DFT results

| formula | symmetry | system | theory | remark | result |
|---|---|---|---|---|---|
| ordered YTe$_{0.5}$Se$_{0.5}$(110) surface | #99 | 11.6 Å thick film | HSE06 | - | work function 3.0 eV |
| Fe$_2$CoNi(11$\bar{2}$0) surface | #160 | 7.4 Å thick film | HSE06 | doubtful: the cells may differ in a second way, such as a distortion that only some of them made, so their differences needn't come from the stated change | work function 4.0 eV |
| B19 WIr(110) surface | - | 10.5 Å thick film | r2SCAN | - | mean distance to the nearest neighbour 2.621 Å; distance between the film's outermost nuclei 9.151 Å; shortest distance between two atoms 2.543 Å |
| Hf$_2$FeIn | #123 | point defect Co$_\text{Fe}$, 25% Co-doped | PBEsol | doubtful | net spin moment of the cell 1.285 μB |
| ordered Hf$_{0.6}$Zr$_{0.4}$S$_{1.8}$Se$_{0.2}$ | #156 | point defect Cl$_\text{S}$ (site 7 of 9), substituted fraction x = 1/27 | HSE06+D3(BJ) | doubtful: the moment doesn't fit the electron count, so bands are partly filled on this k-mesh | calculated widest gap near the Fermi level 0.887 eV; calculated gap between filled and empty levels 0.000 eV; net spin moment of the cell 0.500 μB; largest spin moment on one atom 0.115 μB |
| Au$_4$In | #87 | - | PET-OMat-S (machine-learned potential) | - | bulk modulus 110 GPa |
| hexagonal cesium vanadium trichloride(11$\bar{2}$0) surface | #194 | 10.8 Å thick film | PBEsol | not the ground state | magnetic moment 0.5 μB/atom |
| CuAlSeTe | #9 | point defect Cl$_\text{Te}$, substituted fraction x = 1/8 | HSE06 | - | calculated widest gap near the Fermi level 2.003 eV; calculated gap between filled and empty levels 0.000 eV |
| Zr5S2 | P-1 | neutral Zr-on-S antisite, 28-atom cell | HSE06 | - | density of states within about 0.4 eV of the Fermi level 0.563 states/eV per atom |
| Ni$_2$SnSb | #187 | neutral point defect V$_\text{Sb}$, supercell of 32 atoms | HSE06 | - | density of states within about 0.4 eV of the Fermi level 0.404 states/eV per atom |
| PbSe$_3$ | #62 | neutral point defect V$_\text{Pb}$, Pb-rich environment, 32 atoms per supercell | HSE06 | doubtful: it includes the strain energy of another functional's geometry | formation energy 2.1 eV |
| CoNi$_2$Sn$_4$(001) surface | #12 | 10.0 Å thick film | PBEsol | - | work function 4.2 eV |